Calculated properties

CuCaP (P6_3/mmc, No. 194), neutral point defect P_i, 24-atom cell by PBEsol → largest shift of a host atom 1.054 Å
SnZrS4, free-standing 2D crystal by HSE06 → electron affinity 6.05 eV
zirconium carbosulfide MAX phase, neutral point defect H_i, 32-atom cell, from the pure elements by PBEsol → formation energy 0.99 eV
SnHfO4 (I4_1/a, No. 88) by MACE-MPA-0+D3(BJ) (machine-learned potential) → volume 11.4 Å³/atom
AlGa2In2P5(11-20) (R3m, No. 160), 7.9 Å film by PBEsol → ionization energy 5.40 eV
Bi2Sb2STeSe4 (Pm, No. 6), free-standing 2D crystal, 1 layer by HSE06@PBE (remark: doubtful) → electron affinity 4.77 eV
Sn2Cd3Ag3 (Pmm2, No. 25), point defect Ga_Sn (12-fold site), 25% Ga by RPBE → density of states within about 0.4 eV of the Fermi level 0.323 states/eV per atom
B2 nickel monoaluminide(1 1 0) (Pm-3m, No. 221), 12.3 Å film by MACE-MPA-0 (machine-learned potential) → surface energy 1.57 J/m2